First-principles data

TASK gives an In vacancy with added 2 H near the interface of amorphous Al2O3 on bixbyite In2O3(001) (3.7 Å into the bixbyite In2O3 from interface 1) (remark: one site in one model; one charge is only metastable; the same calculation in HSE06 missed its lab check) an ε(+1/0) above E$_V$ of bixbyite In$_2$O$_3$ of -0.18 eV.